DFT results

Within r²SCAN with HSE06 band edges, the Cu self-interstitial (Cu$_\text{i}$) in CuSi$_{2}$P$_{3}$ (space group Cc, No. 9) is found to have a unpaired electrons (charge +1) of 0.00 and a unpaired electrons (charge 0) of 1.
Within r²SCAN, the (10$\bar{1}$0) surface of B82-Zr$_{2}$Al (outermost layer 2 Zr, subsurface ZrAl) is found to have a work function of 3.25 eV.
Within r²SCAN with HSE06 band edges, O on As's site in zinc-blende AlAs (space group F-43m) is found to have a unpaired electrons (charge +1) of 0.00, a unpaired electrons (charge 0) of 1 and a unpaired electrons (charge -1) of 0.00.
The (10-11) surface of AlZr3N2 (space group P63/mmc) (ending in Al (out of AlN) over Zr, Zr, N (out of AlN), Zr, N, AlN and Zr and, on the other side, ending in Zr over N, Al (out of AlN), Zr, Zr, Zr, N (out of AlN) and N) was studied in r²SCAN, where its mean surface energy equals 1.83 J/m² and its mean tensile surface stress averaged over directions equals 2.2 N/m.